Task: estimate the r2SCAN+rVV10 result for the band of the skeletal bend at O bonded to C and Ru (mixed with the skeletal bend at Ru bonded to four O; one mode per cell) at the reacting site after the step O-Ru(C5H5)* + HCOOH → O-Ru(O2CH)* + CpH (earlier: RuCp2 binds at O-H and loses Cp as CpH) on hydroxylated (101) face of α-cristobalite SiO₂ with 4.9 OH nm⁻² present as single silanols (1.6 nm² supercell) (remark: the product may have lower forms).
Answer: participation of the named motion in the band 59 %

Task: estimate the r2SCAN+rVV10 result for the band of the wag of NH2 bonded to Hf and Si (the lower in wavenumber of 2 such; one mode per cell) at the reacting site after the step N-H* + N-HfCl3* → (N)2HfCl2* + HCl (earlier: HfCl4 binds at N-H and loses Cl as HCl) on β-Si₃N₄(0001) (NH₂: 6.0 nm⁻², NH: 6.0 nm⁻²) (1.5 nm² supercell) (remark: the product may have lower forms; less sure, as it couples to atoms that were held).
Answer: participation of the named motion in the band 79 %